* the reaction HCOOH* → HCOO* + H* on Ru(10-15) precovered with 1.8 (Cp) per nm², 1.69 nm² cell: rev-vdW-DF2 (remark: this method missed its lab check on clean surfaces' barriers) transition-state energy relative to the adsorbed reactant 0.32 eV, reverse activation energy relative to the separately adsorbed products 1.86 eV